DFT results

Task: estimate the r2SCAN result for substitutional Mg on Si sites at the WSi₂(110)/TiN(111) interface (tetragonal WSi₂, Ti-terminated TiN) (energetically preferred site, 0.71 nm² of interface per solute atom, 4:9 surface cells matched at 0.2°, mismatch strain of 1.2% and 0.4% taken up by TiN) (remark: an idealized interface, with no sites tried inside the TiN).
Answer: d_min(Mg-Si) at the Mg solute 2.58 Å, d_min(Mg-W) at the Mg solute 2.68 Å, d_min(Mg-Ti) at the Mg solute 2.77 Å, d_min(Mg-N) at the Mg solute 3.51 Å, Mg solute charge from Bader analysis 1.56 e and Hirshfeld spin moment of the Mg solute 0.00 μB